Calculated properties

optB86b-vdW on r2SCAN geometries gives Fe_Zr in cubic CZr (Fm-3m) (rich limits from the elemental reference phases or the onset of spontaneous vacancy formation, neglecting secondary compound phases) (remark: not checked against measurements) a solution energy (Zr-rich, Fe from bulk Fe) of 4.17 eV and a solution energy (C-rich, Fe from bulk Fe) of 2.98 eV. RPBE on r2SCAN geometries gives Na_Mo in orthorhombic CMo2 (Pbcn) (rich limits from the elemental reference phases or the onset of spontaneous vacancy formation, neglecting secondary compound phases) (remark: not checked against measurements) a solution energy (Mo-rich, Na from bulk Na) of 2.68 eV and a solution energy (C-rich, Na from bulk Na) of 2.41 eV.